Simulation summary

[HSE06-D3(BJ)//r²SCAN+rVV10] OH-terminated amorphous SiO₂ (4.1 OH nm⁻²), reaction O-H* + MoO2Cl2 → O-MoO2Cl* + HCl at a full inhibitor layer of HCOOH (bound by HCOOH + OH* → CHO2* + H2O; 4.1 per nm²), less one molecule per cell,, 1.45 nm² of surface per supercell (remark: not checked against measurements; one patch of a glass that a learned potential made; the slab has a lower form): transition-state energy (relative to the separated reactants) = 0.37 eV, activation barrier (from the adsorbed state) = 1.50 eV, reaction energy (from the separated reactants to the adsorbed products) = -0.19 eV, reaction energy (from the separated reactants to the separated products) = 0.26 eV
[r²SCAN+rVV10] bare Ru(0001), reaction Ru(tmm)(CO)3 → C7H5O3Ru* + H* (by C-H scission; Ru(tmm)(CO)3 = tricarbonyl(trimethylenemethane)ruthenium) at a full inhibitor layer of methanethiol (bound by MeSH → CH3S* + ½ H2; 6.3 per nm²), 1.57 nm² cell (remark: not checked against measurements; an unconfirmed saddle; the inhibitors move aside, over an unknown barrier): transition-state energy (relative to the separated reactants) = 1.66 eV, activation barrier (from the adsorbed state) = 2.22 eV, shift of the transition-state energy by the inhibitor (inhibited less uninhibited surface, each at its best site) = 5.29 eV